compound  case  theory  remark  shortest bond length O-La [Å]  longest bond length O-La [Å]  bond length O-C (to the adsorbate) [Å]  hydrogen-bond length from H to its acceptor (accepted from O) [Å]
hydroxylated hexagonal La2O3(0001), with 10.0 OH per nm²  surface O atom (bonded to 2 La, and to C of the adsorbate; accepting an H bond from O; level with the adsorbate-free surface's top heavy atom) beside intact adsorbed hexafluoroacetylacetone (enol), coverage 0.83 per nm²  r2SCAN+rVV10  one of several forms of this termination; the surface is metastable, as it has a lower form; a bond of the surface opens  2.59  2.64  1.38  1.66